Calculated properties

At the rev-vdW-DF2 on r2SCAN+rVV10 geometries level, the reaction Si-O + H2S → Si-SH + H-O of one molecule with one Si-O bond in amorphous fluorinated silicon oxide (SiOF) with 7 at.% fluorine (simulation cell Si36F8O68) (a single typical 1.62 Å bond between the attacked Si (bound to 4 O) and the leaving O (bound to 2 Si, bond angle 142°)) (remark: the same calculation in r2SCAN+rVV10 missed its lab check on reaction energies; the glass is a bond-switching model) shows a reaction energy relative to the gas-phase molecule and the pristine glass (negative = exothermic) of 1.35 eV.
At the RPBE//rev-vdW-DF2 level, the reaction NH3* + O* → NH2* + OH* on Al-terminated Ni2Al3(10-11) (remark: not checked against measurements) shows a ΔrE for separately adsorbed species of -0.28 eV.